Computed values

1. cubic C(110)/GdAlO3(100) stack, fit 2: r2SCAN+rVV10 with HSE06 band edges (remark: 4f levels left out) valence offset (film less substrate) 1.58 eV, conduction offset (film less substrate) 0.0514 eV
2. Y2S3(10-1)/Ag2ZnSiS4(010) stack: r2SCAN+rVV10 with HSE06 band edges valence offset (film less substrate) 0.709 eV, conduction offset (film less substrate) 0.0713 eV
3. GaSe(0001) (P63/mmc)/SrGeTeO6(0001) stack: r2SCAN+rVV10 with HSE06 band edges valence offset (film less substrate) 0.648 eV, conduction offset (film less substrate) -2.80 eV
4. R-3m NaYS2(10-14) on I-42d CuInSe2(110): r2SCAN+rVV10 with HSE06 band edges valence offset (film less substrate) -1.37 eV, conduction offset (film less substrate) 1.07 eV
5. HfSe3(001)/Ta3N5(001) stack: r2SCAN+rVV10 with HSE06 band edges valence offset (film less substrate) -0.845 eV, conduction offset (film less substrate) -2.25 eV
6. SrF2(111)/hexagonal MoTe2(0001) stack: r2SCAN+rVV10 with HSE06 band edges valence offset (film less substrate) -4.47 eV, conduction offset (film less substrate) 3.39 eV
7. rhombohedral MoS2(0001)/LaN(100) stack: r2SCAN+rVV10 with HSE06 band edges valence offset (film less substrate) -0.560 eV, conduction offset (film less substrate) 0.209 eV
8. TiO2(110) (P42/mnm)/BaZnOS(110) stack: r2SCAN+rVV10 with HSE06 band edges valence offset (film less substrate) -1.35 eV, conduction offset (film less substrate) -1.35 eV